compound  method  remark  result
a-Y0.8Ta0.2O1.7 on GaN  r²SCAN  a learned potential made the glass  gate insulator density ρ_ins 5.761 g cm⁻³; electronic contribution to the insulator's dielectric constant 3.906
tungsten carbide-type MoC(10−10) with a Sr(111) overlayer  r2SCAN+rVV10  -  work of interfacial separation per unit area 2.48 J/m²; effective work of adhesion min(W_sep, 2γ_metal) 0.86 J/m²; equilibrium wetting angle θ_eq 0 °; interfacial spacing d 2.19 angstrom
largely disordered IrLa on amorphous Al2O3 with 2 O/nm² between them  r2SCAN with HSE06 band edges  a learned potential made the glass; doubtful  hole barrier height 4.896 eV
SrRuO3(010)/TiO2(112) [I4_1/amd] contact  r2SCAN+rVV10 with HSE06 band edges  this method failed a lab check: a barrier's change between two metals on one substrate  electron barrier height 0.29 eV; hole barrier height 3.30 eV